{"compound": "monoclinic WMn3O8", "space_group": "C2/m", "method": "r²SCAN", "density of states within about 0.4 eV of the Fermi level [states/eV per atom]": 0.195, "spin polarisation near the Fermi level [%]": 37.52, "largest spin moment on one atom [μB]": 3.500}
{"compound": "K3TeF", "space_group": "Pm-3m", "system": "+2.4% biaxial strain in the (001) plane", "method": "PBE+D3(BJ)", "volume [Å³ per atom]": 29.8}
{"compound": "orthorhombic ordered Rb0.5K0.5AlBr4", "space_group": "Cmmm", "method": "rVV10", "lowest optical phonon at the zone centre (negative if imaginary) [cm⁻¹]": -44.77}
{"compound": "BaSn3O4", "system": "nanosheet", "method": "HSE06@PBE", "remark": "doubtful", "ionization energy [eV]": 5.81}
{"compound": "tetragonal CoPdNi", "space_group": "I4mm", "method": "LAK", "magnetic moment [μB per atom]": 1.05}
{"compound": "cubic Mg3VO4", "space_group": "Pm-3m", "method": "revPBE", "magnetic moment [μB per atom]": 0.00}
{"compound": "ZnAl2O4 spinel", "space_group": "Fd-3m", "system": "-1.5% biaxial strain in the (001) plane", "method": "GLLB-SC", "remark": "doubtful", "hole mass (harmonic mean over directions) [m_e]": 1.101}
{"compound": "monoclinic ordered LuInAl0.5Ga0.5N3", "space_group": "Pm", "method": "PBE", "volume [Å³ per atom]": 11.9}
{"compound": "trigonal TiSn2S6", "space_group": "P-3m1", "method": "optB88-vdW", "volume [Å³ per atom]": 22.3}
{"compound": "Al2Cu", "space_group": "I4/mmm", "system": "at 9 GPa", "method": "EAM (force field)", "lowest optical phonon at the zone centre (negative if imaginary) [cm⁻¹]": 217.1}
{"compound": "rhombohedral Ta2CS", "space_group": "R-3m", "method": "PET-OMAD-S (machine-learned potential)", "shear modulus (Hill average) [GPa]": 68.01, "Young's modulus (Hill average) [GPa]": 183.5, "elastic constant C11 [GPa]": 305.1, "elastic constant C12 [GPa]": 105.0, "elastic constant C13 [GPa]": 184.7, "elastic constant C33 [GPa]": 282.6}
{"compound": "hexagonal ordered W0.5Mo0.5Co3", "space_group": "P-6m2", "method": "PBEsol", "lattice constant a [Å]": 5.051, "lattice constant c [Å]": 4.045, "density [g/cm³]": 11.77, "mean distance to the nearest neighbour [Å]": 2.469, "shortest distance from W to its first shell of neighbours [Å]": 2.520, "longest distance from W to its first shell of neighbours [Å]": 2.526}